Calculated properties

Formula	Space group	Case	Functional	Remark	Result
Si₂₈B₂₄N₅₄C₈H₁₀ model of amorphous SiBCN with 8 at.% hydrogen	-	reaction B-N + H2 → B-H + H-N of one molecule with one B-N bond, at one 1.46 Å bond selected for its low-energy transition state, attacked B coordinated to 1 N and 2 C, leaving N to 1 B and 2 Si at 98° and 130° to that bond	r2SCAN on r2SCAN+rVV10 geometries	not checked against measurements; the glass is a bond-switching model; this glass's gap and easiest reactions may be those of defects	pre-reaction complex (PRC) formation energy from the free gas molecule and the empty glass host -0.06 eV
Si(100)-(2×1), with one H on each dimer atom versus methylated amorphous SiO2 (a model of SiOCH), with 2.8 Si-CH3 and 1.4 OH per nm²	-	initial uptake of SiH2I2 with no inhibitor, precursor partial pressure 10 Pa	transition-state theory on HSE06-D3(BJ)//r2SCAN+rVV10 (no better than guessing on published processes)	r2SCAN+rVV10 missed its lab check on sticking probabilities; first steps on ideal surfaces, not a film's selectivity; one patch of a glass that a learned potential made; the limits are for a further step that takes 1 s or no time; the slab may have a lower form; this approach missed its lab check on selectivity; uptake on H-terminated Si is rough	log10(uptake rate on H-terminated Si / uptake rate on SiOCH) at 250 °C (lower bound) -6.1; log10(uptake rate on H-terminated Si / uptake rate on SiOCH) at 400 °C (lower bound) -4.3; log10(uptake rate on H-terminated Si / uptake rate on SiOCH) at 550 °C (lower bound) -3.2; upper bound on log10 of the ratio of the uptake rate on H-terminated Si to that on SiOCH at 250 °C -4.1; upper bound on log10 of the ratio of the uptake rate on H-terminated Si to that on SiOCH at 400 °C -2.8; upper bound on log10 of the ratio of the uptake rate on H-terminated Si to that on SiOCH at 550 °C -1.9
isolated F⁰–I⁰ atom pair	-	head-on approach along the lowest potential curve found, at the stated c.m. energy	scalar-relativistic PBE0	not checked against measurements	minimum approach distance at an energy of 1000 eV 0.4888 Å; minimum approach distance at an energy of 3000 eV 0.3216 Å
wurtzite GaN	-	Fe_Ga-Hᵢ associate, charge 0, spin 2, about Cs symmetry, nucleus: Fe with 1 H at 1.87 Å and 3 N at 1.93 to 1.94 Å, part of the defect and with the most spin	HSE06	-	Voronoi spin population of the atom 3.576 electrons; s contribution to the site's PAW-sphere spin magnetisation 0.015 electrons; local p-channel spin population (PAW-sphere projection) 0.065 electrons; atomic d spin population ρd (PAW sphere) 3.440 electrons
the transition state of the gas-phase ligand exchange MoOCl4 + SiH(CH3)3 → MoH(O)Cl3 + SiCl(CH3)3	-	singlet path	ωB97X-D3(BJ)	-	absolute value of the imaginary frequency 148 1/cm; r(Mo–Si) for the extra bond linking the two reactants 3.21 Å; Mayer bond order (MBO) of the additional Mo–Si bond linking the reactants 0.21; Σq_Hirshfeld (atoms of reactant 1) -0.12 e
gas-phase dissociative ionization e⁻ + Rh(acac) → Rh + acac⁺ (rearranged) + 2 e⁻	-	acac: acetylacetonato	PBE0-D3(BJ)//ωB97X-D3(BJ)	not checked against measurements; a ground state's spin is unsure; an atom's spin-orbit lowering may be too small	0 K thermochemical threshold energy 11.59 eV
bcc W(110) with an ordered adlayer of one O atom per primitive surface cell	-	primitive surface cell	PBEsol + Boltzmann transport	the same calculation in r2SCAN missed its lab check; the layer's order was imposed; the layer has no moiré or disorder to scatter from	1 − p, with p the Fuchs specularity parameter (0 for specular reflection) 0.101; resistivity size-effect coefficient per surface, Δρ × t, thick-film limit, average over current directions 1.36 μΩ cm nm; resistivity size-effect coefficient per surface, Δρ × t, thick-film limit, transport along [001] 1.38 μΩ cm nm; resistivity size-effect coefficient per surface, Δρ × t, thick-film limit, transport along [11̄0] 1.34 μΩ cm nm
GaInZnO₄	R3m	point defect Ta_Ga, ordered model, q = +2	PBEsol	its small supercell probably lowers the symmetry	smallest eigenvalue of the on-site force-constant matrix of Ta 30.2 eV/Å²; Ta self-force constant in the principal direction of intermediate stiffness 44.2 eV/Å²; Ta self-force constant along the stiffest principal axis 44.3 eV/Å²